First-principles data

With r²SCAN, we obtain for C54 titanium digermanide a ΔH$_{f}$ of -0.40 eV atom⁻¹.
Calculations on ordered Ba$_{0.5}$Sr$_{0.5}$I$_{2}$ [P2/m] with r²SCAN+rVV10 yield a ΔH$_{f}$ of -1.96 eV atom⁻¹.
With r²SCAN, we obtain for V$_{8}$TaSn$_{2}$GdO$_{28}$ [Pc] a ΔH$_{f}$ of -2.56 eV atom⁻¹.
With r²SCAN, we obtain for Ga$_{2}$Ni$_{3}$Ge [P2$_{1}$2$_{1}$2$_{1}$] a ΔH$_{f}$ of -0.33 eV atom⁻¹.
Calculations on MgGeWN$_{4}$ [R3] with r²SCAN yield a ΔH$_{f}$ of -0.56 eV atom⁻¹.
With r²SCAN, we obtain for Zr19VSb12N3Te [P312] a ΔH$_{f}$ of -0.96 eV atom⁻¹.
Calculations on Pt$_{4}$CsSi$_{4}$ [I4/m] with r²SCAN yield a ΔH$_{f}$ of -0.67 eV atom⁻¹.
With HSEsol, we obtain for ZrBeN$_{2}$ [P3m1] a ΔH$_{f}$ of -1.37 eV atom⁻¹.